Computed values

With r²SCAN, we obtain for Ba5Ag2F12 (barium silver fluoride) (#12) an electron density of states mass of 0.72 m_e, an effective density of conduction states at 300 K of 1.5e+19 per cm³, a distance to the next conduction band of 2.07 eV, a hole mass of 28 m_e, a hole density of states mass of 18 m_e and an effective density of valence states at 300 K of 2e+21 per cm³.

Calculations on La2MnScS6 (lanthanum manganese scandium sulfide) (#14) with r²SCAN yield an electron density of states mass of 0.85 m_e, an effective density of conduction states at 300 K of 2e+19 per cm³, a distance to the next conduction band of its spin of 0.12 eV, a hole mass of 1.6 m_e, a hole density of states mass of 1.7 m_e and an effective density of valence states at 300 K of 5.4e+19 per cm³.